S at the [1-210](20-21) STGB in hcp Ru (tilt axis [1-210], boundary plane (20-21)) (one solute atom per 0.72 nm²) was studied in r²SCAN (remark: not checked against measurements; the host has moments that may be an artifact), where its free-surface segregation energy from a substitutional site in bulk Ru (negative if bound) (solute at its most stable site on either fracture surface) equals -5.13 eV.
Within r²SCAN, chromium at the coincidence-lattice interface of ruthenium (0001) with the titanium-terminated (111) face of TiN (one solute atom per 1.01 nm², matched at 16:13 surface cells, rotated by 13.9°, TiN strained by 0.3% and 0.3%) (remark: not checked against measurements; an idealized interface, with no sites tried inside the TiN; the conductor would break within itself first) is found to have a free-surface segregation energy from a substitutional site in bulk Ru (negative if bound) (solute on the Ru fracture surface) of -0.42 eV.